Simulation summary

PET-OMat-S (machine-learned potential) gives cubic Au3Sb (Pm-3m) a bulk elastic modulus of 103 GPa.

r2SCAN gives tetragonal Ba2MnMoO6 (P4/mmm) a magnetic moment per atom of 0.41 μ_B/atom.

r2SCAN predicts that Sc3Ru2Ga (P4/mmm) (+1% biaxial strain in the (001) plane) has a density of states within about 0.2 eV of the Fermi energy of 0.463 states/eV per atom, an E(ε) − E(0) of 2.329 meV per atom and an average in-plane normal stress (+ tensile, − compressive) of 1.975 GPa.

LDA predicts that cubic Hf3N4 (-2.4% axial strain in the [111] direction) has a calculated bandgap of 0.91 eV. Experimentally, unstrained Hf3N4 (cubic (c-Hf3N4), I-43d) has a band gap of 1.8 eV.

r2SCAN+D3(BJ) predicts that 3R-TaS2 (-1% axial strain in the [1-100] direction) has a ⟨ε⊥⟩ of 0.212 %.

TM predicts that monoclinic ordered Zn0.375Cd0.625S (Pm) (remark: doubtful: it includes the strain energy of another functional's geometry) has an enthalpy of formation of -0.65 eV per atom.

PBEsol predicts that rhombohedral WTa2VC3 (R3m) has an average volume per atom of 11.2 A^3/atom.

HSE06 gives Sc4Bi2PSe (P4/mmm) an enthalpy of formation of -1.18 eV per atom.